Calculated properties

Y5Sc4In4 (I4/m), (101) slab, 8.8-Å-thick slab / DFT-HSE06 / density of states within about 0.2 eV of the Fermi level 0.822 states/eV per atom
tetragonal scheelite BiVO4 (I4_1/a), point defect As_V, substituted fraction x = 1/4 / DFT-HSE06 / calculated widest gap near the Fermi level 3.336 eV / calculated gap between filled and empty levels 3.336 eV
Zr2Ru3In (P4/mmm), point defect Va_Zr⁰, 24-atom supercell, elemental reference states / SCAN+rVV10 (remark: doubtful: it includes the strain energy of another functional's geometry) / formation energy 6.31 eV
LaInPo2 (Amm2) / DFT-PBEsol / volume 32.1 Å³/atom
LaAlWO6 (P312), (11-20) slab, 5.1-Å-thick slab / HISS+SOC (remark: doubtful: it includes the strain energy of another functional's geometry) / surface energy 1.00 J/m2
Sr2Li2CuAgO4 (C2) / DFT-PBEsol / energy of mixing from SrLiCuO2 and SrLiAgO2 in the P-4m2 structure -13.90 meV/atom / hole mass (harmonic mean over directions) 1.083 m_e
YLuO3 (R3c), (11-20) slab, 11.4-Å-thick slab / DFT-HSE06 / ionization energy 6.50 eV
Mg3ZnSi4N8 (C2) / PET-OMat-S+D3(BJ) (machine-learned potential) / transverse speed of sound in a polycrystal 5.399 km/s / elastic Debye temperature 816.3 K
In7AlAs3Sb5 (P3m1) / DFT (LDA) / calculated gap between filled and empty levels 0.000 eV
BaIrGe (P2_13) / DFT-r2SCAN / volume 25.7 Å³/atom
Nb8Fe (Fmmm) / N12 / density of states within about 0.2 eV of the Fermi level 1.013 states/eV per atom
K2MgSnTe4 (I-42m), (100) slab, 4.3-Å-thick slab / DFT-PBEsol / surface energy 0.21 J/m2
Ti2InN (P6_3/mmc), point defect Fe_Ti, substituted fraction x = 1/16 / DFT (LDA) (remark: doubtful: it includes the strain energy of another functional's geometry) / substitution energy 2.84 eV
Ti2Ag3 (P4/nmm), (110) slab, 7.1-Å-thick slab / DFT-PBEsol / net magnetic moment 0.28 μB/atom
PtCu5 (P2/m), (001) slab, 12.5-Å-thick slab / DFT-PBEsol / calculated band gap 0.00 eV
Pt2CuAl (P4/mmm), point defect Zn_Al, substituted fraction x = 1/8 / vdW-DF2 / density of states within about 0.4 eV of the Fermi level 0.231 states/eV per atom
H4MnPO5F (P-1), point defect Va_H⁰ (site 2 of 4), 24-atom supercell, elemental reference states / DFT-r2SCAN (remark: doubtful: it includes the strain energy of another functional's geometry) / formation energy 1.21 eV
CaCdPH (P6_3mc) / BEEF-vdW (remark: doubtful: it includes the strain energy of another functional's geometry) / formation energy -0.54 eV/atom
SnSiGe2 (Amm2), point defect Co_Si, substituted fraction x = 1/8 / DFT-PBEsol / substitution energy 1.13 eV
Nb2Cr (I4/mmm), point defect Va_Cr⁰, supercell size: 27 atoms / DFT-PBEsol / density of states within about 0.4 eV of the Fermi level 1.048 states/eV per atom
chalcopyrite CuInSe2 (I-42d), Hf substituting for In, 1 in 8 / DFT-PBEsol / substitution energy -0.28 eV
Au4Cu (I4/mmm), point defect Au_Cu⁰, supercell size: 25 atoms / DFT-PBEsol (remark: doubtful) / density of states within about 0.4 eV of the Fermi level 0.261 states/eV per atom
SrLaGaO4 (I4mm), (100) slab, 9.6-Å-thick slab / GAM / ionization energy 4.42 eV
Ti3Ir2NiInAl2 (Amm2), (010) slab, 18.7-Å-thick slab / HSE12s / calculated band gap 0.00 eV